Computed values

DFT (PBEsol) run on Cs3NaS (Pm-3m) (remark: doubtful) finished: mean electronic relative permittivity = 8.222, long-wavelength refractive index (mean over directions) = 2.867
DFT (PBEsol) run on tetragonal InAl2PAs2 (I-4m2) (remark: doubtful) finished: mean electronic relative permittivity = 10.49, mean lattice thermal conductivity at 300 K = 17.09 W/(m K), lattice thermal conductivity across the c axis at 300 K = 19.92 W/(m K), mean lattice thermal conductivity at 300 K with a single isotope of each element = 17.12 W/(m K), long-wavelength refractive index (mean over directions) = 3.238
DFT (r2SCAN) run on monoclinic ordered Cs0.5Rb0.5TlHgS2 (P2) finished: mean electronic relative permittivity = 4.593, long-wavelength refractive index (mean over directions) = 2.143
DFT (PBEsol) run on monoclinic NaAgNb6O16 (C2) finished: mean electronic relative permittivity = 6.126, long-wavelength refractive index (mean over directions) = 2.475
DFT (PBEsol) run on trigonal MgZn5O6 (P-3m1), +1% uniaxial deformation along [0001], cell otherwise fixed (remark: doubtful) finished: mean electronic relative permittivity = 5.016, long-wavelength refractive index (mean over directions) = 2.240
r2SCAN+D3(BJ) run on rhombohedral ordered Mg0.4Zn0.6Se (R3m), in the Mg2Zn3S5 lattice finished: mean electronic relative permittivity = 5.453, long-wavelength refractive index (mean over directions) = 2.335, birefringence (extraordinary less ordinary index) = -0.033
DFT (PBEsol) run on orthorhombic Na2S3 (Fdd2) finished: mean electronic relative permittivity = 3.860, long-wavelength refractive index (mean over directions) = 1.965
r2SCAN+D3(BJ)-ATM run on monoclinic CsNaMgO2 (C2/c) finished: mean electronic relative permittivity = 3.184, long-wavelength refractive index (mean over directions) = 1.784
AK13 run on tetragonal NbSbP2O10 (P4mm) finished: mean electronic relative permittivity = 3.622, long-wavelength refractive index (mean over directions) = 1.903, birefringence (extraordinary less ordinary index) = 0.010
DFT (PBEsol) run on orthorhombic Ba3SnS4 (Pmm2), under an applied pressure of 4 GPa (remark: doubtful) finished: mean electronic relative permittivity = 7.883, long-wavelength refractive index (mean over directions) = 2.808
DFT (PBEsol) run on monoclinic KTlCu4Nb2S8 (Pm), +2% (100) biaxial strain, out-of-plane dimension fixed finished: mean electronic relative permittivity = 6.145, long-wavelength refractive index (mean over directions) = 2.479
DFT (PBEsol) run on tetragonal CuAl3P2Se2 (P-4m2), biaxially strained by -1% in the (001) plane (remark: doubtful) finished: mean electronic relative permittivity = 8.288, long-wavelength refractive index (mean over directions) = 2.879